compound, symmetry, case, method, result
Sc3CoPd, Fmmm, -, r²SCAN, plasma frequency 1.93 eV; rms Fermi velocity ⟨v_F²⟩^(1/2) 2.45 ×10⁵ m/s; λ × ρ0 35.8 ×10⁻¹⁶ Ω m²; min. plasma freq. 1.59 eV; maximum plasma energy ħω_p 2.22 eV; best-axis ρλ 30.3 ×10⁻¹⁶ Ω m²
KCa2ReN4, #31, -, r²SCAN, band gap Eg neglecting spin-orbit coupling (r2SCAN) 3.22 eV
Y2Rh4Ga3, Cmce, -, r²SCAN, real part of the dielectric function at 633 nm -2.1; imaginary part of the dielectric function at 633 nm 23
Ge2WF8, P-1, -, r²SCAN+U+rVV10, largest on-site spin moment (sphere-integrated) 0.89 μ_B
Mg6AgIn3, P21/m, -, r²SCAN, ρ × λ (worst axis) 15.9 ×10⁻¹⁶ Ω m²
SrLa5In6, #71, -, r²SCAN, reflectance at 450 nm 57 %; reflectance at 550 nm 63 %; reflectance at 633 nm 61 %; reflectance at 650 nm 60 %
TlCuHgCl5, #15, -, r²SCAN+U+rVV10, average Bader charge of Tl 0.79 e; average Bader charge of Cu 0.99 e; average Bader charge of Hg 0.97 e; average Bader charge of Cl -0.55 e
Y2Mg3Ni2, #65, -, r²SCAN, plasma frequency 4.34 eV; rms Fermi velocity ⟨v_F²⟩^(1/2) 4.96 ×10⁵ m/s; λ × ρ0 14.1 ×10⁻¹⁶ Ω m²; min. plasma freq. 3.83 eV; maximum plasma energy ħω_p 4.72 eV; best-axis ρλ 12.4 ×10⁻¹⁶ Ω m²
RbMoF6, Immm, -, HSE06, calculated minimum direct energy gap 2.23 eV
Sr3Zn2Si2, #12, -, r²SCAN, average Bader volume of Sr 21.1 Å³; average Bader volume of Zn 26.2 Å³; average Bader volume of Si 36.0 Å³
Fe15Ge, #65, -, r²SCAN, m(Ge) -0.11 μ_B
MgMnInO4, P4122, -, r²SCAN+U, ΔHf -2.26 eV/atom
LaScMgZn, P4mm, -, r²SCAN, DOS at EF 0.88 per eV per atom
CsPd2S3, #166, -, r²SCAN+rVV10, E(VB) − E(VB−1) 0.00 eV
TiW3, #71, -, r²SCAN, minimum W–W interatomic distance 2.71 Å; shortest Ti–W distance 2.73 Å
CuAu14Sb, #38, -, r²SCAN, minimum Au–Au interatomic distance 2.86 Å; shortest Cu–Au distance 2.86 Å; shortest Au–Sb distance 2.91 Å
Ru2HfAl, P4/mmm, -, r²SCAN, interband part of Im ε(ω) at a photon energy of 3 eV 20; interband part of Im ε(ω) at a photon energy of 5 eV 11
YGa5Al, P4/mmm, -, r²SCAN, real part of the dielectric function at 633 nm -24; imaginary part of the dielectric function at 633 nm 22
Ba2RhIrN2, Pmmm, -, r²SCAN, width of the energy range where the principal components of Re ε differ in sign 1.28 eV; average interband contribution to Im(ε) in the 800–2500 nm range 8.1
NiAgSn6, #148, 119Sn Mössbauer spectrum, r²SCAN, Sn isomer shift relative to CaSnO3 or SnO2 2.51 mm/s; tin quadrupole splitting Δ 1.33 mm/s; Sn-site Vzz -15.8 ×10²¹ V/m²; Sn quadrupolar asymmetry parameter ηQ 0.31
C25H31O2Rh, #1, -, HSE06, calculated electronic band gap 3.49 eV
Ca4LaS5, #139, -, r²SCAN, cell volume per atom 23.7 Å³ per atom
Cr3BO6, #62, -, r²SCAN+U, average Bader volume of Cr 7.8 Å³; average Bader volume of B 1.2 Å³; average Bader volume of O 11.2 Å³
KPd2(PO4)3, R-3, -, HSE06, calculated electronic band gap 2.89 eV